Computed values

- Hf2Ni2Sn (space group P4/mbm): MS2 theoretical E_gap 0.00 eV
- Ti3Zn (space group Pmm2, No. 25), -0.75% biaxial strain in the (001) plane: PBE density of states within about 0.2 eV of the Fermi energy 1.089 states/eV per atom, Fermi velocity averaged over the Fermi surface 1.465 10⁵ m/s, strain energy per atom 1.512 meV per atom, average in-plane stress (tensile positive) -1.426 GPa
- AlBN2 (space group P3m1, No. 156): PBE+D3(BJ) density of states within about 0.4 eV of the Fermi energy 0.235 states/eV per atom
- GeSSe, isolated sheet: r2SCAN (remark: doubtful: it includes the strain energy of another functional's geometry) ΔEf -0.19 eV atom⁻¹
- CuAl3 (space group Pm-3m, No. 221): PBEsol mean atomic volume 14.6 A^3/atom
- KSrHfBiO6 (space group F-43m): PBEsol mean atomic volume 14.1 A^3/atom
- SnSi2O6 (space group C222): r2SCAN+rVV10 harmonic mean of the directional hole effective masses 1.893 m_e
- Al6N5P (space group P3m1, No. 156), -2% biaxial strain in the (0001) plane: RPBE density of states within about 0.4 eV of the Fermi energy 0.118 states/eV per atom